At the r2SCAN+rVV10 level, a Si atom (in C3H9Si; bonded to 3 C, and to O of the surface) of the adsorbed product of the step O-H* + SiMe3(NMe2) → O-SiMe3* + HNMe2 on (0001) surface of α-quartz (SiO<sub>2</sub>) with 9.7 geminal silanol groups per nm² (adsorbed at an areal density of 0.70/nm²) (remark: the product may have lower forms) shows a Si-C bond distance of 1.86 angstrom, an adsorbate–substrate bond distance d(Si–O) of 1.68 angstrom and a height above the topmost non-hydrogen atom of the adsorbate-free surface of 1.8 angstrom.